{"compound": "MoO2Br2* + SiH3* -> MoO2Br* + SiH3Br* on Si-terminated Mo3Si (110)", "method": "harmonic transition-state theory on optB88-vdW//rev-vdW-DF2", "remark": "the same calculation in rev-vdW-DF2 missed its lab check on barriers; close to its periodic image, so may depend on the cell's size; a lower path, on which other bonds change too, may exist", "log10 k_fwd (s⁻¹ per site, unit coverages) at 200 °C": 3.5, "log10 k_fwd (s⁻¹ per site, unit coverages) at 300 °C": 5.1, "log10 k_fwd (s⁻¹ per site, unit coverages) at 400 °C": 6.2, "log10 of the reverse rate coefficient in s⁻¹ per surface site at 300 °C, for unit coverages of the reacting species": 5.7}
{"compound": "amorphous In-Ga-Zn oxide (In:Ga:Zn = 2:3:1)", "system": "O atom (bonded to 2 In and 1 Ga; 2.66 Å from the defect) at interstitial H (charge -1; as a hydroxyl; nearest metals Zn at 2.4 Å, In at 2.5 Å, In at 2.5 Å, In at 2.6 Å and In at 2.9 Å)", "method": "HSE06 on r2SCAN geometries", "remark": "such values missed their lab check; a learned potential made the glass; metals trap two of the electrons, and in HSE06 such forms are almost never as stable as charge +1; includes a lasting rearrangement of the glass", "electric quadrupole coupling constant C_Q of the O-17 nucleus [MHz]": 5.52}
{"compound": "the gas-phase dissociation Sn(tBu)(NMe2)2 → Sn(tBu)(NMe2) + NMe2", "method": "B2GP-PLYP-D3(BJ)//ωB97X-D3(BJ)", "remark": "not checked against measurements", "BDE at 0 K [eV]": 1.17}
{"compound": "a-HfO2 slab with 6.7 surface OH per nm²", "system": "reaction O-H* + HfCl4 → O-HfCl3* + HCl at a full inhibitor layer of iodoethane (bound by EtI → C2H5* + I*; 1.7 per nm²), less one molecule per cell,, 1.19 nm² cell, gas at 10 Pa", "method": "transition-state theory on ωB97M-V//r2SCAN+rVV10", "remark": "not checked against measurements; one patch of a glass that a learned potential made; with estimated vibrations", "log10 of the site-normalized net reaction rate in s⁻¹ at 150 °C, with competing channels neglected": -6.7, "log10 of the site-normalized net reaction rate in s⁻¹ at 250 °C, with competing channels neglected": -2.9, "log10 of the site-normalized net reaction rate in s⁻¹ at 350 °C, with competing channels neglected": -0.3}
{"compound": "Pt(acac)2 + Zn(C2H5)2 → Pt(C2H5)(acac) + Zn(C2H5)(acac) ligand-transfer reaction in the gas phase", "system": "acac: acetylacetonate", "method": "ωB97X-D3(BJ)", "remark": "a species has a lower, rearranged form", "entropy change of the reaction at 298 K and 1 bar [J/(mol K)]": 19.5, "zero-point energy correction to the reaction enthalpy [kJ/mol]": -6.4}
{"compound": "CH3CH(CH2)OH(a) → CH3CH(CH)OH(a) + H(a) on the Co(0001) facet", "method": "harmonic transition-state theory on optB88-vdW//rev-vdW-DF2", "remark": "the same calculation in rev-vdW-DF2 missed its lab check on barriers", "log10(k1/s⁻¹), forward step, T = 200 °C": 9.2, "log10(k1/s⁻¹), forward step, T = 300 °C": 9.9, "log10(k1/s⁻¹), forward step, T = 400 °C": 10.4, "log10 of the reverse rate coefficient in s⁻¹ per surface site at 300 °C, for unit coverages of the reacting species": 7.9}
{"compound": "Mg-doped tetragonal (P42/nmc) HfO2 with Mg on 3.12% of cation sites and compensating vacancies on 1.56% of O sites", "system": "clamped to the polar phase's (111) plane at +1% biaxial strain, in its own lowest orientation, one quasi-random Hf31MgO63 cell", "method": "r2SCAN+rVV10", "remark": "not checked against measurements; the tetragonal cell is distorted, and is tetragonal only on average", "computed E_gap (counting any defect levels) [eV]": 4.77}
{"compound": "one Cu adatom at the triangular-microfaceted B step of the Ir(111) surface", "method": "r2SCAN+rVV10", "nearest-neighbor Ir distance at the step foot [Å]": 2.47, "Bader charge at the foot of the step [e]": 0.29, "absolute value of the Hirshfeld magnetic moment at the step's foot [μ_B]": 0.00}
{"compound": "bare AlN(10-10)", "system": "band of the antisymmetric N-C stretch of CH3 bonded to N (mixed with the skeletal bend at Al bonded to four N; one mode per cell) at the reacting site after the step SiMe3(NMe2) → SiMe3* + NMe2*, 0.9 nm² cell", "method": "rev-vdW-DF2", "remark": "the product may have lower forms", "mean length of the bonds involved in the stretch [Å]": 1.450}
{"compound": "CH3N(C)CH2* fragmentation step giving CH3NC* + CH2* on a CoAl(110) slab with an Al/Co mixed termination", "method": "optB88-vdW//rev-vdW-DF2", "remark": "the same calculation in rev-vdW-DF2 missed its lab check; the program warned about an electronic state", "activation barrier relative to the adsorbed reactant [eV]": 0.93}
{"compound": "beta-Si3N4", "space_group": "P63/m", "system": "N on Si's site, net spin 1 μB at charge -2 and 0 μB at charge -3", "method": "DD-r2SCAN + one-dimensional multiphonon theory with HSE06 coupling", "remark": "from an extrapolated curve; other routes probably dominate; depends on where the coupling is taken; such values missed their lab check badly, and real capture can be far faster", "hole capture cross section by direct multiphonon emission at 300 K for the defect in charge state -3 [cm²]": 1.4e-19}
{"compound": "near-interface O vacancy in HfO2/Si(001)", "system": "5.3 Å into the amorphous HfO2 from interface 1, the upper (001) face of Si against HfO2, at a site bonded to 3 Hf", "method": "HISS", "remark": "one site in one model; shallow levels aren't counted; the defect moves or rebonds away from this site; a lower structure may be missing", "equilibrium charge state for any Fermi level position in the Si gap [e]": 2}
{"compound": "methylated amorphous SiO2 with 2.8 × 10¹⁴ Si-CH3/cm² and 1.4 × 10¹⁴ OH/cm² (SiOCH model)", "system": "reaction O-H* + Ru(cymene)(chd) → O-Ru(cymene)(chd·H)* (Ru(cymene)(chd) = (1,3-cyclohexadiene)(p-cymene)ruthenium) at a full inhibitor layer of bis(dimethylamino)dimethylsilane (bound by SiMe2(NMe2)2 + H* → SiC4H12N* + C2H7N; 0.7 per nm²), 1.45 nm² cell", "method": "rev-vdW-DF2//r2SCAN+rVV10", "remark": "not checked against measurements; from a constrained structure, not a true saddle; one patch of a glass that a learned potential made; the slab may have a lower form", "apparent barrier (transition state vs. separated reactants) [eV]": 1.14, "activation barrier relative to the adsorbed state [eV]": 1.91, "shift of the transition-state energy by the inhibitor, inhibited less uninhibited surface, each at its best site [eV]": 1.02}
{"compound": "formation of the SiH3⁻ fragment ion from gas-phase Sn(SiH3)4⁻ by neutral loss of Sn(SiH3)3", "method": "ωB97M-V//ωB97X-D3(BJ)", "remark": "not checked against measurements", "reaction energy for dissociation at 0 K [eV]": 1.83}
{"compound": "In-doped wurtzite AlN with In on 25% of cation sites, filling adjacent (0001) planes one after another", "system": "stress-free, Al36In12N48 cell, uniform polarization reversal through the layered hexagonal structure", "method": "HSE06 on r2SCAN+rVV10 geometries", "computed E_gap (at the transition state) [eV]": 3.53}
{"compound": "α-Ga2O3", "space_group": "R-3c", "system": "Ti on Ga's site, charge +1, no free-carrier scattering, 1e20 defects/cm³", "method": "PBEsol (partly with r2SCAN force constants) + T-matrix and Boltzmann transport", "remark": "the same calculation in r2SCAN missed its lab check on dopants that give free carriers; the defect's scattering is probably a little low", "mean defect-induced phonon scattering rate at 1.5 THz [ns⁻¹]": 0.29, "mean defect-induced phonon scattering rate at 2 THz [ns⁻¹]": 1.1, "mean defect-induced phonon scattering rate at 3 THz [ns⁻¹]": 12, "mean defect-induced phonon scattering rate at 4 THz [ns⁻¹]": 34, "mean defect-induced phonon scattering rate at 6 THz [ns⁻¹]": 32, "mean defect-induced phonon scattering rate at 8 THz [ns⁻¹]": 87}